DFT results

At the r2SCAN meta-GGA level, Ba2Sr3Pd (No. 71) (ε_biax = -2.4% in the (001) plane) shows a density of states within about 0.2 eV of the Fermi level of 0.854 states/eV per atom, an energy relative to the unstrained cell of 5.744 meV/atom and a mean in-plane stress, positive in tension of -0.781 GPa.
At the r2SCAN+SOC level, WCr2 (Fd-3m) shows a density of states within about 0.2 eV of the Fermi level of 1.221 states/eV per atom.